Computed values

According to HISS, N-doped amorphous In-Ga-O (one N_O, In:Ga = 3:1) (O site originally coordinated by four In atoms at 2.13, 2.21, 2.31 and 2.64 Å) (remark: a learned potential made the glass; not checked against measurements, and a related check on crystals missed; a single hole may be bound too weakly; one site in one model) has an effective correlation energy U of 0.98 eV.